First-principles data

formula	space group	system	functional	remark	result
tetragonal Zr$_{2}$TiAg$_{3}$	P4/mmm, tetragonal	on the lattice of Zr2TiZn3	r²SCAN	-	calculated electronic band gap 0.00 eV
Fe2Ga2Se5	P-3m1	-	HSE	not the ground state	largest on-site spin moment 3.593 Bohr magnetons
orthorhombic Si$_{2}$GeSn	Pmm2, orthorhombic	+4.5% biaxial strain in the (001) plane	LDA	-	energy difference ΔE with respect to the unstrained lattice 33.06 meV atom⁻¹; ⟨σ$_{∥}$⟩ (tension positive) 4.702 GPa
GdTe2	P4/nmm	-	HSE	-	magnetic moment 2.32 μ_B/atom
GeBi2Sb2Se7	P-3m1	-	rVV10	doubtful: the gap is so narrow that the bands may be crossed or inverted	calculated electronic band gap 0.10 eV
monoclinic La$_{3}$Sn$_{4}$Ge$_{2}$	C2/m, monoclinic	-	GGA-PBEsol	-	DOS near E$_{F}$ (about ±0.2 eV) 0.531 states/eV per atom; Hill shear modulus 29.38 GPa; E$_{Hill}$ 76.08 GPa; Poisson's ratio from the Hill-averaged bulk and shear moduli 0.295; longitudinal sound speed in the polycrystalline material 3.761 km s⁻¹; speed of sound (shear waves, polycrystal) 2.029 km s⁻¹
orthorhombic HfTa$_{2}$N	Cmc2$_{1}$, orthorhombic	-	MACE-MPA-0 (machine-learned potential)	doubtful: it relaxed to a cell whose proportions differ from the given one's by over 8%; without LO-TO splitting	maximum zone-center phonon frequency (no LO-TO splitting) 538 1/cm
monoclinic LiNb$_{3}$O$_{8}$	P2$_{1}$/c, monoclinic	-	r²SCAN	without LO-TO splitting	maximum zone-center phonon frequency (no LO-TO splitting) 902 1/cm
LaPt3	Pm-3m	-	LDA	-	DOS near E$_{F}$ (about ±0.2 eV) 0.574 states/eV per atom; average v$_{F}$ 4.660 10⁵ m/s
orthorhombic LaYIr$_{2}$Zn	Pmmn, orthorhombic	at 3 GPa	GGA-PBEsol	-	calculated electronic band gap 0.00 eV
Fe3Al	Fm-3m	-	PET-OMat-S (machine-learned potential)	-	V/N 11.7 A^3/atom
monoclinic SrMg$_{4}$O$_{5}$	C2/m, monoclinic	-	PET-OMat-S (machine-learned potential)	-	V/N 11.7 A^3/atom